Computed values

1. ZnSnO3 (Pnc2), (010) surface, 3.9 Å film: rigid-ion Morse (force field) E<sub>surf</sub> 1.61 J m⁻²
2. Fe<sub>3</sub>Ta<sub>2</sub>V (R-3m, #166): DFT-PBEsol near-Fermi-level density of states (DOS, window half-width ≈ 0.4 eV) 1.214 states/eV per atom, spin polarisation in the vicinity of the Fermi level -11.82 %, maximum local spin moment 0.783 Bohr magnetons
3. TlPdF3 (Pm-3m), neutral Tl-on-Pd antisite, 40-atom cell: HISS (remark: doubtful: the cells may be in different spin or electronic states, so their differences needn't come from the stated change) near-Fermi-level density of states (DOS, window half-width ≈ 0.4 eV) 0.159 states/eV per atom
4. Co<sub>5</sub>RuTa<sub>2</sub> (Cmmm, #65), substitutional Ag impurity at the Ru site, 1 in 4: HSE12s near-Fermi-level density of states (DOS, window half-width ≈ 0.4 eV) 0.290 states/eV per atom
5. TiMoC (R3m), (11-20) surface, 7.5 Å film: MS-PBEl work function φ 3.17 eV
6. CuO<sub>2</sub>Sr, (100) film, about 9 Å thick, with Co for the outermost Cu: DFT-PBEsol mean nearest-neighbor separation 2.001 angstrom, vertical height h between the lowest and highest atoms 7.481 angstrom, distance from a substituted site to the nearest host atom in the film 1.811 angstrom
7. NbSe<sub>8</sub>W<sub>3</sub> (Imm2, #44), substitutional Sb impurity at the W site (site 1 of 2), 1 in 6: r²SCAN+rVV10 substitutional energy 3.55 eV
8. BNbW (Cmcm, #63): DFT-PBEsol near-Fermi-level density of states (DOS, window half-width ≈ 0.2 eV) 0.323 states/eV per atom